DFT results

Task: estimate the r²SCAN+D3(BJ) result for monoclinic C₂₂H₁₂S₂ (P2₁) (external pressure of 6 GPa).
Answer: mean electron effective mass 1.34 m_e

Task: estimate the DFT-HSE06 result for TeO3 (R-3c) (-0.8% uniaxial strain along [0001]).
Answer: mean electron effective mass 0.54 m_e

Q: What does r²SCAN+D3(BJ) give for hexagonal RuN₃O₃I (P6₃mc) (keeping the RuN₃O₃Br lattice) (remark: doubtful)?
A: The mean electron effective mass is 6.03 m_e.

Q: What does LAK give for orthorhombic InGaO₃ (Cmc2₁) ((010)-plane biaxial strain: -1%)?
A: The mean electron effective mass is 0.27 m_e.